Calculated properties

Q: What does WC give for Co2Ni3 (C2/m)?
A: The net magnetic moment is 1.1 μB/atom.

Task: estimate the MS-PBEl result for the (110) surface of CsCl-type NpAs (Pm-3m) (9.7 Å thin film).
Answer: net magnetic moment 2.0 μB/atom

Q: What does BEEF-vdW give for Rh3Co3Ru2 (P2/m)?
A: The net magnetic moment is 0.6 μB/atom.

Q: What does LDA+SOC give for FePdOTe (P4/nmm)?
A: The net magnetic moment is 0.7 μB/atom.

Q: What does r²SCAN give for the (110) surface of Au8Cr (I4/mmm) (12.2 Å thin film)?
A: The net magnetic moment is 0.5 μB/atom.

Q: What does HSE give for a (001) film of Ru2Co3 (about 13 Å thick ({110} on the underlying cubic axes), with Ir for the outermost Ru)?
A: The net magnetic moment is 1.6 μB/atom.

Task: estimate the GGA-PBEsol result for Au12MoCr2 (I4/m).
Answer: net magnetic moment 0.5 μB/atom

Task: estimate the PBEsol+SOC result for the (10-11) surface of Ce2O2S (P-3m1) (12.1 Å thin film).
Answer: net magnetic moment 0.4 μB/atom